Calculated properties

[DFT-r2SCAN] Ti7Al2O15 in C2/m: K0 = 215 GPa
[DFT-r2SCAN] W3B2 in Fddd: calculated density = 15.97 g/cm^3, ΔE vs. competing phases = 39 meV per atom, atomization energy per atom = 7.53 eV per atom, DOS at EF = 0.25 per eV per atom